Computed values

5-fold site of α-AlF3(01-12), ligand transfer F* + BCl3 → Cl* + BFCl2, which hands Cl to a top Al atom (originally bonded to 5 F; already with 1 Cl in place of as many F), surface unit cell of 1.92 nm²; RPBE//r²SCAN+rVV10 (remark: r2SCAN+rVV10 missed its lab check on barriers; a higher saddle may lie on the way; a more strongly bound state lies off this path; no saddle was found; other bonds change too; the ligand ends on another atom); E_a,overall (largest rise from any state to a later one, incl. desorption) 0.52 eV
(100)-oriented LiF surface, ligand transfer F* + Ga(NMe2)3 → NMe2* + GaF(NMe2)2, which hands NMe2 to a top Li atom (originally bonded to 5 F), surface unit cell of 1.18 nm²; HSE06-D3(BJ)//r²SCAN+rVV10 (remark: r2SCAN+rVV10 missed its lab check on barriers; a higher saddle may lie on the way; a lower path may exist; no saddle was found; the product has a lower form); E_a,overall (largest rise from any state to a later one, incl. desorption) 4.38 eV
inward diffusion of H at the stepped Ru(10-15) surface, the most weakly bound atom of an adsorbed layer of 9.9 H atoms/nm² (10 per cell), with the others left on the surface, from its most stable site up to 2.15 Å deep to that 2.15 to 4.3 Å deep; r²SCAN+rVV10 on rescaled rev-vdW-DF2 geometries (remark: not checked against measurements); overall classical barrier height (ZPE excluded) 0.69 eV
F out-diffusion at the Si/Ti-terminated (131) face of C54-type TiSi2, axes a < b < c, the most weakly bound atom of an adsorbed layer of 9.5 F atoms/nm² (7 per cell), with the others left on the surface, from its most stable site up to 2.15 Å deep to that on the surface; RPBE on rescaled rev-vdW-DF2 geometries (remark: not checked against measurements; metastable, as a structure with a displaced host atom lies over 1 eV lower; the saddle leads to a state with another adatom moved); overall classical barrier height (ZPE excluded) 0.00 eV
boron ingress at the (110) face of tungsten, B areal density 1.8 nm⁻², initial state: most stable surface site, final state: most stable subsurface site no deeper than 2.15 Å; RPBE on rescaled rev-vdW-DF2 geometries (remark: not checked against measurements; a lower route may have been missed); overall classical barrier height (ZPE excluded) 2.57 eV
alpha-PdCl2(110), ligand transfer Cl* + Hacac → acac* + HCl, which hands acac to a top Pd atom (originally bonded to 4 Cl), surface unit cell of 1.55 nm²; r²SCAN+rVV10 (remark: this method missed its lab check on barriers; a lower path may exist; the product has a lower form; the saddle may be that of another motion); E_a,overall (largest rise from any state to a later one, incl. desorption) 2.70 eV
GaAs(110) with OH on every surface Ga and H on every surface As, one per atom, reaction O-H* + Ti(NMe2)4 → O-Ti(NMe2)3* + HNMe2 (first ligand exchange), surface cell area 1.35 nm²; HSE06-D3(BJ)//r²SCAN+rVV10 (remark: r2SCAN+rVV10 missed its lab check on barriers; the path ends above the lowest product, and the step's own rise may be far lower); E_a,overall incl. desorption (largest energy increase from any state to a later one) 0.28 eV
outward hopping of atomic H at the Mo(100) facet, 10.1 H/nm² adlayer (8/cell), weakest-bound atom, 2.15–4.3 Å deep → subsurface ≤ 2.15 Å deep, most stable site of each range, rest on the surface; rev-vdW-DF2 (remark: not checked against measurements); overall classical barrier height (ZPE excluded) 0.22 eV; zero-point energy correction to the barrier -0.04 eV; rate prefactor ν at 300 °C 1.1e+13 s⁻¹
(111)-oriented CdF2 surface, ligand transfer F* + SiHCl(CH3)2 → Cl* + SiHF(CH3)2, which hands Cl to a top Cd atom (originally bonded to 7 F), surface unit cell of 1.50 nm²; ωB97M-V//r²SCAN+rVV10 (remark: r2SCAN+rVV10 missed its lab check on barriers; a more strongly bound state lies off this path); E_a,overall (largest rise from any state to a later one, incl. desorption) 0.44 eV
fluorinated (10-10)-oriented wurtzite ZnO, fluorine areal density 11.9×10¹⁴ cm⁻², ligand transfer F* + SiHCl(CH3)2 → Cl* + SiHF(CH3)2, which hands Cl to a top Zn atom (originally bonded to 4 F and 1 O), surface unit cell of 1.34 nm²; RPBE//r²SCAN+rVV10 (remark: r2SCAN+rVV10 missed its lab check on barriers; a lower path may exist; a more strongly bound state lies off this path; the surface is metastable, as it has a lower form); E_a,overall (largest rise from any state to a later one, incl. desorption) 1.09 eV
(-111) crystal plane of beta-phase ZrF4, as a surface, ligand transfer F* + Al(C2H5)3 → C2H5* + AlF(C2H5)2, which hands C2H5 to a top Zr atom (originally bonded to 6 F), surface unit cell of 1.80 nm²; HSE06-D3(BJ)//r²SCAN+rVV10 (remark: r2SCAN+rVV10 missed its lab check on barriers; a higher saddle may lie on the way; a lower path may exist; a more strongly bound state lies off this path); E_a,overall (largest rise from any state to a later one, incl. desorption) 1.15 eV
(01-12)-oriented InF3 surface, ligand transfer F* + Zn(CH3)2 → CH3* + ZnF(CH3), which hands CH3 to a top In atom (originally bonded to 6 F), surface unit cell of 1.17 nm²; RPBE//r²SCAN+rVV10 (remark: r2SCAN+rVV10 missed its lab check on barriers; a barrierless path may exist; a lower path may exist; the product has a lower form; the saddle may be that of another motion); E_a,overall (largest rise from any state to a later one, incl. desorption) 0.96 eV
hydroxylated hexagonal La2O3(0001), with 10.0 OH per nm², etch step *La + *OH + HCl(g) → *La-Cl + H2O(g) (HCl turning OH into H2O), 1.20 nm² supercell; RPBE//r²SCAN+rVV10 (remark: not checked against measurements; a higher saddle may lie on the way; includes a rearrangement after desorption; no saddle was found; the surface has many forms, and lower ones may exist; the surface is metastable, as it has a lower form); effective activation energy E_a,eff (largest rise from any state to any subsequent state, desorption included) 0.00 eV
F out-diffusion at the Si-terminated tetragonal MoSi2(112) surface, 4 F adatoms per cell (4.8 nm⁻²), the most weakly bound one resurfacing from its preferred site at most 2.15 Å deep to its preferred surface site while the rest remain adsorbed; r²SCAN+rVV10 on rescaled rev-vdW-DF2 geometries (remark: not checked against measurements; a host atom moved far off its site; the highest saddle may be that of a move along the surface; the saddle leads to a state with a displaced host atom); overall classical barrier height (ZPE excluded) 1.38 eV
fluorinated monoclinic ZrO2(-111), with 18.0 F per nm², ligand transfer F* + AlCl(CH3)2 → Cl* + AlF(CH3)2, which hands Cl to a top Zr atom (originally bonded to 5 F and 3 O; already with 1 Cl in place of as many F), 1.33 nm² cell; r²SCAN+rVV10 (remark: this method missed its lab check on barriers; a lower path may exist; a more strongly bound state lies off this path; the ligand ends on another atom; the starting surface has a lower form; the surface is metastable, as it has a lower form); E_a,overall (largest rise from any state to a later one, incl. desorption) 1.54 eV
H diffusion into the Sc-terminated ScSi(010) surface, lattice axes ordered c < a < b, the least strongly bound of 10.3 H/nm² adsorbed atoms (6 per cell), the others staying on the surface, from its preferred surface site down to its preferred site in the top 2.15 Å; rev-vdW-DF2 (remark: not checked against measurements); overall classical barrier height (ZPE excluded) 1.00 eV; zero-point energy correction to the barrier -0.01 eV; rate prefactor ν at 300 °C 9.4e+12 s⁻¹
β-Si3N4(0001) surface with 6.0 NH2/nm² and 6.0 NH/nm², reaction Ga-N-H* + TiCl4 → Ga-N-TiCl3* + HCl (next cycle's ligand exchange; following N-H* + GaMe3 → N-GaMe2* + CH4 and then N-GaMe2* + NH3 → N-GaMe(NH2)* + CH4 and then N-GaMe(NH2)* + NH3 → N-Ga(NH2)2* + CH4; the grafted Ga is bonded to one N and one NH2 of the surface), 1.50 nm² surface cell; HSE06-D3(BJ)//r²SCAN+rVV10 (remark: r2SCAN+rVV10 missed its lab check on barriers; a higher saddle may lie on the way; the path ends above the lowest product, and the step's own rise may be far lower); overall ΔE‡ including the desorption step (greatest rise from any state to any that follows it) 1.86 eV
H diffusion into the Al-terminated NiAl(100) surface, 1.5 H atoms/nm², from the lowest-energy site within 2.15 Å below the surface to the lowest-energy site at a depth of 2.15–4.3 Å; rev-vdW-DF2 (remark: not checked against measurements); overall classical barrier height (ZPE excluded) 0.42 eV; zero-point energy correction to the barrier -0.02 eV; rate prefactor ν at 300 °C 9.2e+12 s⁻¹
outward hopping of atomic F at the Rh(110) facet, 1.6 F/nm², most stable site at 2.15–4.3 Å depth → most stable site at depth ≤ 2.15 Å; BEEF-vdW on rescaled rev-vdW-DF2 geometries (remark: not checked against measurements); overall classical barrier height (ZPE excluded) 0.05 eV
P diffusion in Ir toward the stepped (211) surface, 1.4 P/nm², subsurface (≤ 2.15 Å deep) → surface, most stable site of each; BEEF-vdW on rescaled rev-vdW-DF2 geometries (remark: not checked against measurements; a host atom moved far off its site; metastable, as a structure with a displaced host atom lies lower; the saddle leads to a state with a displaced host atom); overall classical barrier height (ZPE excluded) 0.10 eV
diffusion of subsurface Cl toward the Ni/Si-terminated NiSi(111) surface, axes b < a < c, 1.3 Cl atoms/nm², from its most stable site 2.15 to 4.3 Å deep to that on the surface; rev-vdW-DF2 (remark: not checked against measurements; a whole plane shifted sideways, so it may depend on the slab's size; metastable, as a structure with a displaced host atom lies over 1 eV lower; the saddle leads to a state with a displaced host atom); overall classical barrier height (ZPE excluded) 0.02 eV
C diffusion away from the bulk at the Al-terminated Al3Ta(110) surface, 1.4 C/nm², subsurface (≤ 2.15 Å deep) → surface, most stable site of each; RPBE on rescaled rev-vdW-DF2 geometries (remark: not checked against measurements); overall classical barrier height (ZPE excluded) 1.83 eV
fluorine ingress at the (110) face of copper, F at 1.8 atoms/nm², initial state the most stable surface site, final state the most stable site 2.15–4.3 Å beneath the surface; r²SCAN+rVV10 on rescaled rev-vdW-DF2 geometries (remark: not checked against measurements; has an imaginary mode, so a lower structure may lie near; a whole plane shifted sideways, so it may depend on the slab's size; the saddle leads to a state with a displaced host atom); overall classical barrier height (ZPE excluded) 3.49 eV
amorphous SiO2 surface with 4.1 OH nm⁻², etch step (*O)2SiF2 + HF(g) + NH3(g) → (*O)SiF3 + *OH + NH3(g) (HF breaking the Si-O back bond, with NH3 as the proton's relay), initial bond lengths at one Si site: Si–F 1.58 and 1.58 Å, Si–O 1.59 and 1.61 Å, cell area 1.45 nm²; ωB97M-V//r²SCAN+rVV10 (remark: r2SCAN+rVV10 missed its lab check on barriers; a barrierless path may exist; a better way to the gas may need less; a higher saddle may lie on the way; one patch of a glass that a learned potential made; one site of one small amorphous model; the reference surface relaxed to a lower form; the saddle covers only a later part of the step; the surface is metastable, as it has a lower form); E_a,overall (largest rise from any state to a later one, incl. desorption) 1.55 eV
Si(111) with a monolayer of H (one on each outermost Si atom), etch step (*Si)3Si• + XeF2(g) → (*Si)3SiF + XeF(g) (the dangling bond taking F from XeF2), 1.15 nm² supercell; rev-vdW-DF2//r²SCAN+rVV10 (remark: r2SCAN+rVV10 missed its lab check on barriers; no saddle was found; other bonds change too; semilocal DFT tends to lower or remove radicals' barriers); effective activation energy E_a,eff (largest rise from any state to any subsequent state, desorption included) 2.61 eV
α-Al2O3(0001) bearing 15.3 bridging OH per nm² (hydroxylated), reaction O-H* + Sn(OMe)4 → O-Sn(OMe)3* + MeOH (first ligand exchange), 1.37 nm² surface cell; r²SCAN+rVV10 (remark: this method missed its lab check on barriers; the path ends above the lowest product, and the step's own rise may be far lower); overall ΔE‡ including the desorption step (greatest rise from any state to any that follows it) 0.80 eV
RuAl(110) with 6.0 Cl per nm² on its terrace, etch step *RuCl3 + *Cl → RuCl4(g) (the Ru is an adatom, and takes Cl from the terrace), surface unit cell of 1.00 nm²; r²SCAN+rVV10 (remark: not checked against measurements; a structure isn't fully relaxed; its electronic state is in doubt; r2SCAN+rVV10's magnetism here may be an artefact; the open-shell product is less sure; the saddle may be that of another motion); E_a,overall (largest rise from any state to a later one, incl. desorption) 5.35 eV
C diffusion away from the bulk at the Al-terminated Al3Ti(110) surface, 1.4 C/nm², most stable site at 2.15–5 Å depth → most stable site at depth ≤ 2.15 Å; r²SCAN+rVV10 on rescaled rev-vdW-DF2 geometries (remark: not checked against measurements; a whole plane shifted sideways, so it may depend on the slab's size); overall classical barrier height (ZPE excluded) 1.97 eV
hydroxylated β-Ga2O3(010), with 5.8 terminal OH and 5.8 bridging OH per nm², etch step *Ga + *OH + HF(g) + HF(g) → *Ga-F + HF(g) + H2O(g) (HF turning OH into H2O, with a second HF as the proton's relay), 1.37 nm² cell; r²SCAN+rVV10 (remark: not checked against measurements; a better way to the gas may need less; a higher saddle may lie on the way; the saddle covers only a later part of the step); effective activation energy E_a,eff (largest rise from any state to any subsequent state, desorption included) 2.18 eV
diffusion of subsurface O toward the Si/Ti-terminated TiSi(210) surface, axes b < c < a, the most weakly bound atom of an adsorbed layer of 5.1 O atoms/nm² (5 per cell), with the others left on the surface, from its most stable site up to 2.15 Å deep to that on the surface; RPBE on rescaled rev-vdW-DF2 geometries (remark: not checked against measurements; the saddle leads to a state with a displaced host atom); overall classical barrier height (ZPE excluded) 0.51 eV
C diffusing outward at the Co(0001) surface in the ferromagnetic state, 2.1 C/nm², subsurface (≤ 2.15 Å deep) → surface, most stable site of each; r²SCAN+rVV10 on rescaled rev-vdW-DF2 geometries (remark: the same calculation in rev-vdW-DF2 missed its lab check); overall classical barrier height (ZPE excluded) 1.25 eV